Calculated properties

Al<sub>8</sub>Mo<sub>3</sub> [C2/m, #12], 0.2 at.% excess Al, cell with β = 101° by r2SCAN + dilute-defect thermodynamics (remark: this method missed its lab check on diffusion in compounds; a lower path may exist) -> effective activation energy at 300 °C of diffusion by the Mo antisite-vacancy pair, formation plus migration (along b) 7.27 eV, effective activation energy at 300 °C of diffusion by the Mo interstitial, formation plus migration (along b) 8.05 eV